DFT results

Crystal; Space group; System; Method; Remark; Result
an O vacancy near the interface of Al2O3 on Ga-terminated GaAs(001); -; 4.7 Å into the amorphous Al2O3 from interface 2, the lower cation-terminated (001) face of GaAs against Al2O3, at a site bonded to 4 Al; HISS; "one site in one model; includes a wider rearrangement of the stack; not converged with the cell's size; a lower structure may be missing; the same calculation in HSE06 missed its lab check"; transition level above valence band of GaAs (+2/0) 1.59 eV
amorphous SiO2 with 1.4 free OH per nm²; -; "etch step (*O)SiF3 + H2O(g) → *OH + SiF3(OH)(g) (H2O breaking the last Si-O back bond; once the site has reacted with 2 HF), at the Si that starts bonded to F at 1.56, F at 1.57, F at 1.58 and O at 1.59 Å, whose 1.59 Å bond breaks, 1.45 nm² cell"; RPBE//r2SCAN+rVV10; "r2SCAN+rVV10 missed its lab check on barriers; a higher saddle may lie on the way; one patch of a glass that a learned potential made; one site of one small amorphous model; the surface is metastable, as it has a lower form"; "activation barrier (from the adsorbed state) 1.23 eV; transition-state energy (relative to the separated reactants) 1.10 eV; reverse barrier (from the adsorbed products) 0.89 eV"
Si28B24N54C8H10 model of amorphous SiBCN with 8 at.% hydrogen; -; reaction B-N + HBr → B-Br + H-N of one molecule with one B-N bond, selected typical bond: 1.44 Å, target B coordination: 2 N and 1 C, leaving N coordination: 2 B and 1 Si, angles to the bond at that N: 98°, 129°; r2SCAN on r2SCAN+rVV10 geometries; "not checked against measurements; the glass is a bond-switching model; this glass's gap and easiest reactions may be those of defects"; energy of the molecule beside the bond before it reacts (relative to the free gas and the empty glass) 2.62 eV
AlN(10-10), with one NH2 on each top Al and one H on each top N; -; "reaction N-AlMeCl* + H → N-AlCl* + CH4 (ligand's removal by a hydrogen atom; following N-H* + AlMe2Cl → N-AlMeCl* + CH4; the grafted Al is bonded to one N and one NH2 of the surface), 0.93 nm² cell"; HSE06-D3(BJ)//r2SCAN+rVV10; -; lowest unoccupied level of the slab (after the step, with any gaseous product gone, relative to vacuum) -2.04 eV
cubic boron arsenide; -; complex of antisite As on the B sublattice and the H interstitial, charge 0, C3v symmetry, local vibrational mode: the 2nd highest of 2, a bend or wag of H across its bond to As, 2-fold degenerate; PBEsol at r2SCAN's lattice; -; harmonic wavenumber (64-site cell, one k-point) 937 cm-1
cubic ordered In0.25Al0.75As; P-43m, #215; P interstitial, chemically ordered alloy, growth conditions giving the lowest formation energy, Δμ(P) = -0.24 eV with respect to elemental P; r2SCAN with HSE06 band edges; "a lower state may be missing; an unsure finite-size correction; not checked against measurements"; formation energy with Fermi level at valence band top (charge +3) 2.57 eV
zinc(II) selenide; -; substitutional Ge impurity at the Zn site, net magnetization 1 μB (q = +1), 0 μB (q = 0); DD-r2SCAN; "from an extrapolated curve; such barriers missed their lab check, and real ones can be far lower"; classical capture barrier from the configuration-coordinate curves (electron capture at charge +1) 0.41 eV
hydrogen interstitial (H_i) in a-In-Sn-Zn-O with In:Sn:Zn = 4:1:1; -; in charge state +1, bonded as H–O(Zn)2(Sn) with O–Zn 2.00, 2.23 Å and O–Sn 2.24 Å, next O 1.7 Å from H; DFT (r2SCAN); "a learned potential made the glass; this method's wavenumbers just missed their lab check"; "harmonic O-H stretch wavenumber 3150 cm-1; O-H bond length 0.992 Å; Bader charge of H 0.61 e"